Computed values

a-SiO2 with an OH site density of 4.1 sites/nm², reaction [CHO2]* + Ru(tmm)(CO)3 → [CHO2]Ru(tmm)(CO)2* + CO (Ru(tmm)(CO)3 = tricarbonyl(trimethylenemethane)ruthenium) at a full inhibitor layer of HCOOH (bound by HCOOH + OH* → CHO2* + H2O; 4.1 per nm²), less one molecule per cell,, 1.45 nm² cell, gas at 10 Pa by transition-state theory on r²SCAN+rVV10 (remark: not checked against measurements; an unconfirmed saddle; one patch of a glass that a learned potential made; the slab has a lower form; with estimated vibrations) -> Arrhenius parameter Ea for the rate constant from the adsorbed state at 250 °C 1.70 eV, log10 of the prefactor of the reaction from the adsorbed state in s⁻¹ at 250 °C 11.9, log10 of the rate constant from the adsorbed state in s⁻¹ at 250 °C -4.5, log10 of the backward rate constant (s⁻¹) at 250 °C 8.1, lg of the reactive collision probability at the surface at 250 °C -17.4